Simulation summary

We ran HSE06 on Rb3Pm3PaS8 (space group R-3m, #166) (remark: 4f levels left out) and found that its theoretical energy gap is 1.71 eV. We ran HSE06 on TiP2Se6 (space group Fdd2, #43) and found that its theoretical energy gap is 1.93 eV. When Ag4In3Sn2 (space group C2/m, #12) is calculated with r2SCAN, the theoretical energy gap is 0.00 eV. We ran HSE06 on Na2H2P2O6·6H2O (space group C2/c, #15) and found that its theoretical energy gap is 6.83 eV. We ran r2SCAN on HfIrAl (space group Pnma, #62) and found that its theoretical energy gap is 0.00 eV. When Ba2SnBi4 (space group I4/mmm) is calculated with r²SCAN+rVV10, the theoretical energy gap is 0.00 eV. When Ni21Zn2B6 (space group Fm-3m, #225) is calculated with r2SCAN, the theoretical energy gap is 0.00 eV. We ran HSE06 on Mg14NiFeO16 (space group P4/mmm, #123) and found that its theoretical energy gap is 3.65 eV. We ran HSE06 on Tl3TeCl (space group C2/m, #12) and found that its theoretical energy gap is 1.39 eV. We ran HSE06 on K3Rh3NpS8 (space group R-3m, #166) and found that its theoretical energy gap is 2.03 eV. We ran HSE06 on Rb4CeNp3S8 (space group R-3m, #166) and found that its theoretical energy gap is 1.52 eV. When MnZr6Cl15 (space group Im-3m, #229) is calculated with r²SCAN+rVV10, the theoretical energy gap is 0.00 eV. When ordered KSbSe1.5S0.5 (space group P1, #1) is calculated with r²SCAN+rVV10, the theoretical energy gap is 1.42 eV. We ran r2SCAN on SrLaNi4 (space group F-43m) and found that its theoretical energy gap is 0.00 eV. We ran HSE06 on ZrV2Se4 (space group Cm, #8) and found that its theoretical energy gap is 0.97 eV. We ran HSE06 on AgCu2MnSe4 (space group I-42m) and found that its theoretical energy gap is 0.00 eV.